Computed values

Ti2Si [#129]
functional: HSE06 hybrid DFT
remark: doubtful: it includes the strain energy of another functional's geometry
energy relative to the P-62m structure: 86.11 meV/atom